{"formula": "IrNiSi2", "sg": "P4mm", "xc": "DFT (LDA)", "remark": "without LO-TO splitting", "highest-frequency Γ mode without LO–TO splitting [cm⁻¹]": 412}
{"formula": "Fe2CoPd", "sg": "P4mm", "case": "using the Fe2CoNi cell parameters", "xc": "DFT (PBE)", "density of states within about 0.4 eV of the Fermi energy [states/eV per atom]": 0.974, "spin polarisation near the Fermi level [%]": -64.00, "maximum atom-resolved spin moment [Bohr magnetons]": 2.894}
{"formula": "Ni3Cu", "sg": "I4/mmm", "xc": "BLYP", "net magnetization [μB per atom]": 0.38}
{"formula": "TaZrTe4", "sg": "P2/m", "xc": "PBE+D3(BJ)", "density of states within about 0.2 eV of the Fermi energy [states/eV per atom]": 0.536}
{"formula": "ThGa", "sg": "Pm-3m", "xc": "rVV10+SOC", "ΔEf [eV atom⁻¹]": -0.36}
{"formula": "NaInS2", "sg": "Pna2_1", "xc": "DFT (PBE)", "hole effective mass (harmonic mean over directions) [mₑ]": 0.770}
{"formula": "WMoSeTe3", "sg": "P3m1", "case": "at 3 GPa", "xc": "rev-vdW-DF2", "V/N [Å³ per atom]": 22.7}
{"formula": "NbWC", "sg": "P3m1", "xc": "DFT (PBEsol)", "remark": "without LO-TO splitting", "highest-frequency Γ mode without LO–TO splitting [cm⁻¹]": 668}
{"formula": "HfPt3Se8", "case": "atomically thin sheet, biaxial in-plane strain ε = +1.6%", "xc": "optB86b-vdW", "computed minimum direct band gap [eV]": 0.922}
{"formula": "VNbS4", "sg": "Cmmm", "case": "under biaxial strain of +1% in the (001) plane", "xc": "DFT (PBE)", "V/N [Å³ per atom]": 19.5}
{"formula": "ScGaAl2N4", "sg": "Pm", "case": "sheared by +1.8% between the [001] and [010] axes", "xc": "PW91", "computed minimum direct band gap [eV]": 3.313}
{"formula": "CsPbF3", "sg": "Pm-3m", "case": "on the lattice of CsCaF3", "xc": "WC", "wavenumber of the lowest-lying optical phonon at the Brillouin zone centre (negative if imaginary) [cm⁻¹]": -156.3}
{"formula": "BiCuSeO", "sg": "P4/nmm", "case": "at p = 8 GPa", "xc": "DFT (PBE)", "V/N [Å³ per atom]": 16.3}
{"formula": "TaMo7", "sg": "C2/m", "xc": "MACE-MPA-0 (machine-learned potential)", "remark": "without LO-TO splitting", "highest-frequency Γ mode without LO–TO splitting [cm⁻¹]": 244}
{"formula": "WTi2VO8", "sg": "C222", "xc": "SevenNet-0 (machine-learned potential)", "remark": "doubtful: it relaxed to a cell whose proportions differ from the given one's by over 8%", "wavenumber of the lowest-lying optical phonon at the Brillouin zone centre (negative if imaginary) [cm⁻¹]": 63.50}
{"formula": "Ag2AlGaTe4", "sg": "I-4", "xc": "DFT (LDA)", "CBM effective mass [mₑ]": 0.07}
{"formula": "boron antimonide", "case": "atomically thin sheet", "xc": "DFT (PBEsol)", "mean in-plane stiffness (2D Young's modulus) [N/m]": 90.26}
{"formula": "disodium oxide", "sg": "Pn-3m", "case": "using the Ag2O cell parameters", "xc": "DFT (PBEsol)", "CBM effective mass [mₑ]": 0.23}
{"formula": "In2GaN3", "sg": "Imm2", "xc": "PET-OMAD-S+D3(BJ) (machine-learned potential)", "wavenumber of the lowest-lying optical phonon at the Brillouin zone centre (negative if imaginary) [cm⁻¹]": 100.0}
{"formula": "RhCo", "sg": "P-3m1", "xc": "PET-OMat-S (machine-learned potential)", "Hill shear modulus [GPa]": 115.6, "E_VRH [GPa]": 294.2, "elastic constant C11 [GPa]": 405.4, "elastic constant C12 [GPa]": 137.6, "elastic constant C13 [GPa]": 111.7, "elastic constant C33 [GPa]": 403.0}
{"formula": "MgSn3Zn2O6", "sg": "P3m1", "xc": "rVV10", "remark": "doubtful", "hole effective mass (harmonic mean over directions) [mₑ]": 3.318}
{"formula": "Ge2Bi2Te5", "sg": "Cm", "case": "under biaxial strain of +2% in the (100) plane", "xc": "PBE0@PBE", "remark": "doubtful: the step to a band edge, which was taken from another method's bands, may not hold here", "computed minimum direct band gap [eV]": 1.276}
{"formula": "TiNbO4", "sg": "I-4m2", "case": "+1.6% strain applied along the [110] axis", "xc": "MACE-MPA-0 (machine-learned potential)", "V/N [Å³ per atom]": 12.5}
{"formula": "L21 NbFe2Al", "xc": "DFT (r2SCAN)", "Poisson's ratio from the Hill-averaged bulk and shear moduli": 0.240, "longitudinal acoustic velocity (polycrystalline average) [km s⁻¹]": 7.450, "transverse wave speed cT in a polycrystalline solid [km s⁻¹]": 4.356, "ΘD (elastic) [K]": 617.0}
{"formula": "D023 titanium trialuminide", "experiment": "a = 5.435, c = 8.591 Å (TiAl3 type, face-centred tetragonal cell); TiAl3 (D0_22, I4/mmm): density = 3.45 g/cm³", "xc": "DFT (r2SCAN)", "theoretical density [g/cc]": 3.444, "mean NN distance [Å]": 2.741, "length of lattice vector a [Å]": 3.876, "unit-cell parameter c [Å]": 16.54, "average nearest-neighbor distance at the 12-coordinate Ti site [Å]": 2.803}
{"formula": "Mn3FeP4", "sg": "Pm", "case": "-0.75% biaxial strain in the (010) plane", "xc": "MACE-MPA-0 (machine-learned potential)", "strain energy Es [meV atom⁻¹]": 1.871, "average in-plane stress (σxx + σyy)/2 (tensile > 0) [GPa]": -3.515}
{"formula": "lanthanum yttrium oxide", "sg": "P3m1", "case": "at p = 10 GPa", "xc": "PW91", "wavenumber of the lowest-lying optical phonon at the Brillouin zone centre (negative if imaginary) [cm⁻¹]": 128.1}
{"formula": "RhPd6Ni2Cu19", "sg": "P4mm", "xc": "DFT (PBE)", "maximum atom-resolved spin moment [Bohr magnetons]": 0.580}
{"formula": "PtCuSn2", "sg": "Pnnm", "case": "under biaxial strain of +3% in the (001) plane", "xc": "PET-OMAD-S (machine-learned potential)", "V/N [Å³ per atom]": 19.7}
{"formula": "MgZn7O8", "sg": "C2/m", "case": "under biaxial strain of -0.5% in the (001) plane", "xc": "DFT (PBEsol)", "distance from Mg to its farthest first-shell neighbor [Å]": 2.121, "ε⊥ (normal to the (001) plane) [%]": 0.515}
{"formula": "TiBiSc2O6", "sg": "R32", "case": "at 2 GPa", "xc": "DFT (PBE)", "V/N [Å³ per atom]": 12.6}
{"formula": "strontium subnitride", "sg": "R-3m", "case": "+0.5% strain applied along the [0001] axis", "xc": "DFT (PBE)", "computed band gap Eg [eV]": 0.00}